crystal, method, shortest nearest-neighbor distance across the interface [Å], interfacial dipole [eV]
cubic TaC (100)/hexagonal BN (0001), r²SCAN+rVV10, 3.23, 0.696
hexagonal NbSi2 (0001)/rhombohedral GeSb2Te4 (0001), r²SCAN+rVV10, 2.60, -0.369